Simulation summary

ZrAgAl (#187), under uniaxial strain of -0.75% in the [0001] direction by SOGGA (remark: without LO-TO splitting) => highest optical phonon frequency at Γ 317 cm⁻¹
InGa$_2$Al$_2$As$_5$ (#160) by optB88-vdW => electron band mass 0.04 m_0
CaRhSi$_3$ (#107) by r²SCAN => E$_f$ -0.6 eV/atom
Fe$_3$GaAl$_2$ (#123) by vdW-DF-cx => cell volume per atom 12 Å³/atom
Sc2InN3 (Immm) by r²SCAN => bulk modulus B$_0$ 202 GPa
columbite TiO$_2$, strained +5.4% in shear between [001] and [100] by PBEsol => strain energy 11.13 meV atom⁻¹, shear stress τ 6.486 GPa
FePSe (#31) by optB86b-vdW => magnetic moment 0.3 μB/atom
PbN3Cl (P2_1/m, #11), uniaxial [001] strain of +1.6% by HISS => calculated minimum direct energy gap 4.189 eV